Calculated properties

With harmonic transition-state theory on optB88-vdW//rev-vdW-DF2, we obtain for the reaction MoH2(EtCp)2* + O* → MoH2(cyclo[C(CHCH3)CHCHCHCH])(EtCp)* + OH* on Mo(110) precovered with 9.1 O per nm² (lateral cell area: 1.75 nm²) (remark: the same calculation in rev-vdW-DF2 missed its lab check on clean surfaces' barriers; an adsorbate's ring lies on the surface, and has nearly left its metal; a lower minimum lies just before the saddle; may be too fast, as any rise to the separated fragments isn't counted) a log10 k_fwd (s⁻¹ per site, unit coverages) at 200 °C of -1.6, a log10 k_fwd (s⁻¹ per site, unit coverages) at 300 °C of 0.6 and a log10 k_fwd (s⁻¹ per site, unit coverages) at 400 °C of 2.2.
With r2SCAN ΔSCF on HSE06 geometries, we obtain for an O atom (bonded to 3 Al at 1.82 to 1.90 Å; 2.4 Å from the defect's centre; 3.5 Å into the amorphous Al2O3 from the interface) at an O vacancy (charge 0; 2.8 Å into the amorphous Al2O3 from the interface) in a stack of Al₂O₃-covered, arsenic-terminated In₀.₅Ga₀.₅As(001) (remark: atoms' shifts narrowly missed their lab check; one small model of the interface; the alloy is an ordered stand-in) an O 1s core-level shift relative to the same atom in the defect-free structure of -0.09 eV.
With r2SCAN+rVV10, we obtain for a gain peak (mostly the antisymmetric C-H stretch of CH3 bonded to N) in the infrared difference spectrum (after less before, reacting groups only, field normal to the surface, 20 cm-1 line width) of the step Ge-H* + Hf(NEtMe)4 → Ge-NEtMe* + HfH(NEtMe)3 on 2×1-reconstructed (100) face of germanium with one hydrogen atom chemisorbed on every dimer atom (A_cell = 1.3 nm²) (remark: the product may have lower forms) a vibrational frequency in the harmonic approximation of 3078 cm-1.
With r2SCAN+rVV10, we obtain for SiMe3Cl adsorbed on bare ZrN(100) (coverage 0.73 per nm², intact) (remark: the program warned about an electronic state; at best metastable, as a reacted form is lower in r2SCAN+rVV10) a Bader charge on the adsorbate (net, positive for electron loss) of -0.10 e and an adsorbate-induced work function change of -0.49 eV.
With r2SCAN+rVV10, we obtain for the GaAs(110)-supported Nb_2 cluster (bare support) (putative global minimum, unreacted with the surface) (remark: this method missed its lab check; an atom lies within the surface; rests on an intact structure that is metastable against reacting with the surface) an E_b/n relative to isolated adatoms (positive = attractive) of 0.50 eV, an energy to remove one atom from the cluster as an isolated adatom of 1.00 eV, a formation energy per atom relative to the bulk metal of 1.99 eV and an average energy per atom needed to remove all atoms of the cluster from the surface to vacuum as free atoms of 4.77 eV.
Calculations on an O atom (bonded to 4 In; 2.80 Å from the defect) at an O vacancy holding one H (charge +1; as H on metal; the missing O was bonded to 2 In and 1 Zn; nearest metals Zn at 1.9 Å, In at 2.2 Å, In at 2.5 Å, Zn at 3.2 Å and In at 3.2 Å) in amorphous InZnO_x (In/Zn = 5/1) with LAK on r2SCAN geometries (remark: such values missed their lab check; a learned potential made the glass) yield a NQCC C_Q for ¹⁷O of 2.19 MHz.
Calculations on the Ti-doped Σ9 (114)[11̄0] symmetric tilt grain boundary in bcc W (substitutional at W site, 2.35 solute atoms/nm²) with PBEsol + Landauer transport (remark: the same calculation in r2SCAN missed its lab check on pure metals' clean boundaries; may not be converged) yield a segregation-induced change in GB specific resistance of -0.040 fΩ m², a RA of 1.19 fΩ m², an average probability of electron reflection of 53.0 % and an area-normalised Landauer conductance, G/A of 0.4469 ×10¹⁵ S/m².
Calculations on a technetium-for-zirconium substitution in monoclinic ZrO₂ (space group P2₁/c, no. 14) (total magnetic moment 2 μB for q = +1 and 3 μB for q = 0) with HISS + one-dimensional multiphonon theory with HSE06 coupling (remark: from an extrapolated curve; other routes probably dominate; such values missed their lab check badly, and real capture can be far faster) yield an electron capture cross-section σ_n at 300 K via direct multiphonon emission, defect charge q = +1 before capture of 4.8e-23 cm².
With G0W0@ωB97X-D3(BJ)//ωB97X-D3(BJ), we obtain for gaseous HfCl4(C2H4) (name: tetrachloro(ethylene)hafnium) (remark: not checked against measurements) a binding energy of occupied level 1, counted from the highest, with levels of like energy grouped of 11.1 eV, a binding energy of occupied level 2, counted from the highest, with levels of like energy grouped of 11.6 eV, a binding energy of occupied level 3, counted from the highest, with levels of like energy grouped of 11.9 eV, a binding energy of occupied level 4, counted from the highest, with levels of like energy grouped of 12.5 eV, a binding energy of occupied level 5, counted from the highest, with levels of like energy grouped of 12.8 eV and a binding energy of occupied level 6, counted from the highest, with levels of like energy grouped of 13.2 eV.
With DD-RSH-CAM, we obtain for the oxygen interstitial in Al₈SbAs₇ (space group F4̄3m, no. 216) (ordered alloy) (remark: a lower state may be missing; may be too deep; this method missed its lab check) a (-1/-2) double acceptor level above the valence band of 0.84 eV and a (-1/-2) double acceptor level below the conduction band of 0.94 eV.
With RPBE//rev-vdW-DF2, we obtain for the reaction Rh(hfac)(CO)2* + H* → Rh(CO)2* + Hhfac* on Rh(100) (Hhfac: hexafluoroacetylacetone (enol), hfac: hexafluoroacetylacetonate) (remark: this method puts whole depositions too far uphill) a reaction energy at infinite separation of the adsorbed species of -0.15 eV.
With RPBE, we obtain for bulk diffusion of W in fcc Ir (remark: the same calculation in r2SCAN missed its lab check) a Q_d, including any defect formation of 4.58 eV.